DFT results

Rh(111) with adsorbed TiCl4 and no other surface species or termination layer, non-dissociative adsorption, θ = 1.01 nm⁻²
functional: r2SCAN+rVV10
net atoms-in-molecules (Bader) charge on the adsorbate: -0.52 e
adsorbate-induced work function change: -0.25 eV

an O vacancy holding one H in amorphous In-Ga-Zn oxide (In:Ga:Zn = 3:2:1), mean over sites
functional: HSE06 hybrid DFT
remark: a learned potential made the glass; not checked against measurements; in r2SCAN it would probably ionise first at some sites
lowest saddle-point energy relative to the metal-bound H state for a single hop to a hydroxyl, q = +1: 1.29 eV
lowest barrier for a single H hop between metal atoms, charge state +1: 1.59 eV

hexagonal tantalum disilicide in No. 180, Ti_Si center
functional: optB86b-vdW on r2SCAN geometries
remark: not checked against measurements
E_sol(Ti), μ_Ti = E_bulk(Ti), μ_Si = E_bulk(Si): 0.84 eV

non-crystalline Zr2Al2O7, reaction Al-O + NH3 → Al-NH2 + H-O of one molecule with one Al-O bond, reaction at Al in 6-fold O coordination, cleaving a representative 1.85 Å bond to O that is linked to 2 Al and 1 Zr at 111° and 114° to the cleaved bond
functional: PBE0-D3(BJ) on r2SCAN+rVV10 geometries
remark: a learned potential made the glass
computed Eg (Γ point, unreacted cell without the molecule): 6.20 eV
computed HOMO–LUMO gap of the reactant-complex cell at Γ: 6.04 eV

one Mn atom on free-standing pristine monolayer 1T-PtSe2, where it lands
functional: r2SCAN+rVV10
remark: this method missed its lab check
distance of the atom from the monolayer mid-plane: 2.17 Å

reaction Ni(dmap)2(g) + Si2H6(g) → NiSi2(s) + 2 CH3N(CH3)CH2C(CH3)O(g) + 4 H2(g), dmap: 1-dimethylamino-2-propoxide
functional: RPBE//rev-vdW-DF2
remark: this method missed its lab check, putting depositions too far uphill
electronic reaction energy ΔEr: -0.91 eV
Gibbs free energy of reaction at 200 °C and 1 bar partial pressure of each gas: -4.14 eV
Gibbs free energy of reaction at 300 °C and 1 bar partial pressure of each gas: -4.72 eV
Gibbs free energy of reaction at 400 °C and 1 bar partial pressure of each gas: -5.31 eV

gas-phase dissociation MoO(Me-amd) → MoO + Me-amd, Me-amd: N,N'-dimethylacetamidinato
functional: ωB97M-V//ωB97X-D3(BJ)
remark: not checked against measurements
bond dissociation energy D_0: 4.60 eV

clean Si(001)-(2×1) with rebonded SB steps, reaction PH3(g) → PH2* + H* (dissociative adsorption) at the two atoms of the upper terrace's last dimer (bare Si and bare Si), periodic surface cell, 4.73 nm²
functional: transition-state theory on HSE06-D3(BJ)//r2SCAN+rVV10
remark: r2SCAN+rVV10 missed its lab check on barriers; a bare dimer is flat rather than buckled in some state; the steps were kept buckled, though a level form with spins is lower in some methods
log10(rate/s⁻¹) per free site from the gas at 1 Torr, 800 °C: 4.7
log10(rate/s⁻¹) per free site from the gas at 1 Torr, 1000 °C: 4.4
base-10 logarithm of the rate constant (s⁻¹) at 400 °C, with the adsorbed state as the initial state: 6.3
base-10 logarithm of the rate constant (s⁻¹) at 600 °C, with the adsorbed state as the initial state: 7.7
base-10 logarithm of the rate constant (s⁻¹) at 800 °C, with the adsorbed state as the initial state: 8.6
base-10 logarithm of the rate constant (s⁻¹) at 1000 °C, with the adsorbed state as the initial state: 9.2

Al(CH3)ClI* → AlClI* + CH3* on Al-terminated Al3Ti(110)
functional: rev-vdW-DF2
Al-C bond length in the transition state (breaking bond): 2.69 Å
imaginary frequency of the transition state (magnitude, rigid slab): 73 cm^-1
net Bader charge of the adsorbate at the transition state: -1.35 e
ZPE correction to Ea,fwd: -0.01 eV

formation of the IrCl2⁺/Br⁻ ion pair in electron collisions with free IrCl2Br molecules
functional: ωB97M-V//ωB97X-D3(BJ)
remark: not checked against measurements
thermodynamic threshold (T = 0 K): 8.65 eV

the gas-phase reaction Nb(N(CH3)2)5 → Nb(CH3NCH2)(N(CH3)2)3 + HN(CH3)2
functional: rev-vdW-DF2//PBE0-D3(BJ)
remark: the same calculation in ωB97M-V missed its lab check on main-group barriers
enthalpy barrier at 298 K for one step: 111.9 kJ/mol

reaction Cu(Cp)* + H* → Cu* + CpH* on Cu(111)
functional: optB88-vdW//rev-vdW-DF2
remark: the same calculation in rev-vdW-DF2 missed its lab check; only an estimate, as no saddle converged
activation energy Ea (reference: reactants adsorbed separately): 1.29 eV

SiF2CH3(a) → SiFCH3(a) + F(a) on the (110) face of CsCl-prototype RuSi terminated by both Ru and Si
functional: harmonic transition-state theory on rev-vdW-DF2
remark: this method missed its lab check on barriers
log10 of the forward rate coefficient in s⁻¹ at 200 °C: 4.7
log10 of the forward rate coefficient in s⁻¹ at 300 °C: 6.1
log10 of the forward rate coefficient in s⁻¹ at 400 °C: 7.1
lg(k_rev/s⁻¹) at 300 °C, site-normalised, unit coverages: 10.8

single Y atom on freestanding monolayer 1H-MoS2 with a V_Mo defect, adatom binding site, substrate supercell of 80 atoms
functional: HSE06+rVV10 on r2SCAN+rVV10 geometries
highest occupied molecular orbital (HOMO) energy with respect to the vacuum on the atom's side of the sheet: -4.97 eV
bottom empty electronic level, measured from the vacuum level on the side where the atom sits: -4.13 eV

a-InGaZnO4 (cooling rate 3 K/ps), Ga atom (bonded to 4 O; to 5 O without the defect; 3.88 Å from the defect) at interstitial H (charge +1; as a hydroxyl; nearest metals Zn at 2.3 Å, Ga at 2.4 Å, In at 2.5 Å, In at 2.8 Å and Zn at 3.0 Å)
functional: LAK on r2SCAN geometries
remark: such values missed their lab check; a learned potential made the glass; includes a lasting rearrangement of the glass
gallium-71 quadrupolar coupling C_Q: 20.5 MHz

Hf in place of one Ti atom 4.5 Å below the Ti(0001) surface
functional: r2SCAN+rVV10 on rescaled rev-vdW-DF2 geometries
remark: the same calculation in rev-vdW-DF2 missed its lab check on pure metals; magnetic, but relaxed without spin
substitutional energy of Hf at the Ti site (μ_Hf and μ_Ti from the pure solids): 0.13 eV

C dangling bond (backed by three C, a C on a Si site of the top layer) with N in place of the C near the interface of SiO2 on the polar faces of 4H-SiC (model 4), 1.1 Å deep in 4H-SiC, interface 1, Si-face (0001) 4H-SiC/SiO2
functional: HSE06 hybrid DFT
remark: one site in one model; this method missed its lab check
+1/0 trap level above the valence band edge of 4H-SiC: 0.79 eV

amorphous SiO2 surface with 4.1 OH groups per nm², band of the Si-O stretch of OH bonded to Si (mixed with the Si-O stretch of O bonded to Hf and Si; motion of the slab's own bonds; 2 modes per cell) at the reacting site after the step O-H* + O-Hf(C5H5)(NMe2)2* → (O)2Hf(C5H5)(NMe2)* + HNMe2 (earlier: HfCp(NMe2)3 binds at O-H and loses NMe2 as HNMe2), supercell cross-section 1.5 nm²
functional: DFT (PBEsol)
remark: not checked against measurements; one small patch, and a learned potential made the glass; the product may have lower forms
per-cell infrared absorption intensity for light polarized normal to the surface: 5.8 km/mol

4H-silicon carbide in No. 186, B_Si–C_i, 4H polytype, charge 0, spin 1/2, on the hexagonal site of Si, about Cs symmetry, nucleus: Si with 4 C at 1.87 to 1.94 Å, 2.94 Å from the atom with the most spin, mean of 2 alike
functional: HSE06 hybrid DFT
spin-up minus spin-down electron count in the atom's Voronoi cell: 0.034 electrons
spin-up minus spin-down s occupation in the atom's PAW sphere: 0.009 electrons
Np↑ − Np↓ in the atom's PAW sphere: 0.016 electrons
d-projected spin magnetization within the atom's PAW sphere: 0.001 electrons

gas-phase ion-pair formation e⁻ + GaH(OtBu) → Ga(OtBu)⁺ + H⁻ + e⁻
functional: ωB97M-V//ωB97X-D3(BJ)
remark: not checked against measurements
thermodynamic threshold (T = 0 K): 9.02 eV

diamond-cubic Ge in Fd-3m, N on Ge's site next to Si on Ge's site, net spin 1 μB at charge 0 and 0 μB at charge -1
functional: HISS
remark: such barriers missed their lab check, and real ones can be far lower
Marcus electron-capture barrier, q = 0: 0.02 eV
Eb (Marcus), hole capture, q = -1: 0.02 eV

gas-phase reaction BH2Br → BH2 + Br
functional: a collision-limit estimate on ωB97M-V//PBE0-D3(BJ)
remark: not checked against measurements
log10 of an upper bound on the high-pressure rate constant in s⁻¹ at 200 °C: -32.3
log10 of an upper bound on the high-pressure rate constant in s⁻¹ at 300 °C: -23.8
log10 of an upper bound on the high-pressure rate constant in s⁻¹ at 400 °C: -17.8

TiN in Fm-3m, Ar migration by the interstitial mechanism, at rest Ar takes a site of N and pushes that atom out, at the highest saddle for diffusion in three dimensions, Ar next to 4 N and 4 Ti, host N displaced off the lattice sites
functional: r2SCAN meta-GGA
nearest Ar–N separation: 2.09 Å
nearest Ar–Ti separation: 2.17 Å
d(Ar–V_N) with the vacancy at the nearest ideal N site: 1.30 Å

hexagonal BaAlGe in No. 187, at the r2SCAN equilibrium geometry
functional: r2SCAN + SOC
remark: the lattice has imaginary phonons at 295 K in one or more functionals
a-axis ρ₀λ figure of merit in the constant-mean-free-path approximation: 18.2 ×10⁻¹⁶ Ω m²
ρ₀λ product along c (constant mean free path approximation): 42.4 ×10⁻¹⁶ Ω m²
resistivity × mean free path (constant MFP, based on direction-averaged conductivity): 22.5 ×10⁻¹⁶ Ω m²

Pt (111), bare, tricarbonyl(trimethylenemethane)ruthenium adsorbed on a full inhibitor layer of bis(dimethylamino)dimethylsilane (bound by SiMe2(NMe2)2 → SiC6H17N2* + ½ H2; 1.2 per nm²), less one molecule per cell,, simulation cell cross-section 1.67 nm²
functional: rev-vdW-DF2//r2SCAN+rVV10
remark: not checked against measurements
adsorption energy for molecular (undissociated) adsorption, negative if favorable: -3.35 eV

AlN(0001), with NH2 on three in four of the top Al atoms and NH3 on the rest, MoO2Cl2 adsorbed, 1.00 nm² cell
functional: HSE06-D3(BJ)//r2SCAN+rVV10
remark: not checked against measurements; includes a surface proton's move; the polar slab has an unscreened field
adsorption energy for molecular (undissociated) adsorption, negative if favorable: -1.11 eV

gas-phase negative ion formation via e⁻ + NbF5(AsH3) → NbF4(AsH3) + F⁻
functional: ωB97M-V//ωB97X-D3(BJ)
remark: not checked against measurements
thermodynamic threshold (T = 0 K): 1.91 eV

gas-phase dissociation TiMeCl2⁺ → TiCl2 + CH3⁺
functional: ωB97M-V//ωB97X-D3(BJ)
remark: not checked against measurements
dissociation energy (T = 0 K): 3.80 eV

clean RuAl(110), Cl atom (in BCl2; bonded to B, and to Ru of the surface; one of 2 alike) of reacted BCl3 (split into BCl2 (on Ru) and Cl (on Al and Ru)), at a coverage of 1.00/nm²
functional: r2SCAN on r2SCAN+rVV10 geometries
remark: other products may be lower
ground-state QTAIM charge of Cl: -0.62 e
final-state partial charge on Cl from Bader analysis, including the charge of the core hole: -0.06 e
screening electrons gained by the adsorbate with the core hole (Bader count, which overstates charge transfer): 0.69

F in an interstitial position at the (131) twin GB of C54 TiSi2, area per solute 0.73 nm², axis convention a < b < c
functional: r2SCAN meta-GGA
remark: not checked against measurements
ΔE_seg for the preferred segregation site, vs an interstitial site in bulk TiSi2 (<0 = bound): -1.00 eV

NiAl(110) + 8.7 O/nm² (adsorbed on the bare surface), 0.92 nm^2 surface supercell
functional: r2SCAN+rVV10
remark: a rebuilt layer, which a real surface needn't reach; from a provisional projection; r2SCAN+rVV10's magnetism here may be an artefact
average ICOHP of the intact Al–Ni back bonds before surface modification (lifted surface Al bonded to 3 added O): -1.63 eV
mean ICOHP after surface treatment for the intact aluminum–nickel back bonds of a lifted surface Al attached to 3 added O: -1.09 eV

dissociation of adsorbed AlHI2 into adsorbed AlHI and I on the Al/Sc-terminated Al3Sc(111) surface
functional: RPBE//rev-vdW-DF2
remark: this method puts whole depositions too far uphill
ΔE of reaction with adsorbates at infinite separation: -0.33 eV